Formula, System, Method, Remark, Result
siloxane-bridged bare quartz SiO2(0001) (α phase), "one impact of a neutral 25 eV Ar atom, incident along the normal, aimed at a point 0.1 Å from the highest Si atom, on a line that passes 1.57 Å from O at the top and 1.51 Å from O 0.1 Å below the top, slab at 0 K, depths below the host's highest atom, negative above it", r2SCAN molecular dynamics, "one trajectory, not a mean", instantaneous separation r between the projectile and its nearest neighbour at 1.2 fs 3.49 Å; instantaneous separation r between the projectile and its nearest neighbour at 7.1 fs 2.93 Å; instantaneous separation r between the projectile and its nearest neighbour at 13.1 fs 2.41 Å; instantaneous separation r between the projectile and its nearest neighbour at 19.5 fs 1.83 Å; instantaneous separation r between the projectile and its nearest neighbour at 24.4 fs 1.55 Å; instantaneous separation r between the projectile and its nearest neighbour at 38.5 fs 2.14 Å
interstitial H near the β-Ga2O3(-201)/a-SiO2 interface, "0.1 Å into the β-Ga2O3 from interface 2, bonded to 1 O at charge +1, bonded to 1 Ga at charge -1, Fermi level at the VBM of β-Ga2O3, against H2 molecules", HISS, "one site in one model; the H stays a proton, with its electrons on the stack's own atoms; not checked against measurements", "ΔEf, charge state 0 1.24 eV"